Calculated properties

According to PET-MAD-S 1.6 (machine-learned potential), AsGaIn3P3 (Pm, #6) has an energy of mixing from In4P3As and Ga4P3As in the Amm2 structure of 24.01 meV/atom.
According to PET-MAD-S 1.6 (machine-learned potential), AsGa2In2P3 (Amm2, #38) has an energy of mixing from In4P3As and Ga4P3As in the Amm2 structure of 25.14 meV/atom.